Simulation summary

GGA-PBEsol gives ordered Mg₀.₄Cd₀.₂Zn₀.₄Se (Imm2) an atomic volume of 24.9 Å^3/atom.